First-principles data

Q: What does r²SCAN give for a neutral Hg vacancy in CdHgS2 (space group P-4m2) (32-atom cell, from the pure elements)?
A: The energy of formation is 3.00 eV.

Task: estimate the GGA-PBE result for HfTa2O6(10-10) (space group P-3m1) (9.4 Å thick layer).
Answer: D(E) averaged from about 0.2 eV below to about 0.2 eV above E_F 0.425 states/eV per atom

Task: estimate the GGA-PBE result for Ga2Al3Sb5 (space group Cm).
Answer: unit-cell parameter a 14.60 Å, lattice parameter b 4.408 Å, unit cell dimension c 10.78 Å, mass per unit volume 4.565 g/cm^3, ⟨d_NN⟩ 2.694 Å and conventional unit cell angle β 119.6 degrees

Q: What does PBE+D3(BJ) give for 2H-NbSe2 (remark: doubtful)?
A: The D(E) averaged from about 0.4 eV below to about 0.4 eV above E_F is 0.699 states/eV per atom.

Task: estimate the rigid-ion Morse (force field) result for BaSrZrTiO6 (space group Pmm2) (remark: doubtful).
Answer: volume 13.5 Å³ per atom

Task: estimate the GGA-PBE result for a neutral oxygen vacancy defect in corundum-type Tl2O3 (30-atom supercell).
Answer: average outward relaxation of the first-neighbor shell around the defect 0.029 Å and max. displacement of host atoms 0.199 Å

Task: estimate the HSE03 result for a freestanding sheet of SnZnSe2 (space group R3m) (1-layer).
Answer: computed lowest direct bandgap 1.893 eV

Q: What does GGA-PBE give for a freestanding sheet of Zr4S4Te3Se (remark: doubtful)?
A: The work function φ is 4.79 eV.